At the HSE06 hybrid DFT level, LiAsN₂ (I4̄2d) shows a C33 of 165.6 GPa, a C44 of 124.4 GPa, a Poisson's ratio (Voigt–Reuss–Hill average) of 0.235, a longitudinal sound speed in the polycrystalline material of 7.134 km s⁻¹, a polycrystalline transverse sound velocity of 4.198 km s⁻¹ and a Debye temperature derived from elastic moduli of 627.0 K.
According to DFT (PBEsol), Al₃BN₂P₂ (P4̄m2) has a C33 of 209.4 GPa, a C44 of 122.0 GPa, a Poisson's ratio (Voigt–Reuss–Hill average) of 0.254, a Vickers hardness predicted by an empirical model of 13.41 GPa, a longitudinal sound speed in the polycrystalline material of 9.579 km s⁻¹ and a polycrystalline transverse sound velocity of 5.500 km s⁻¹.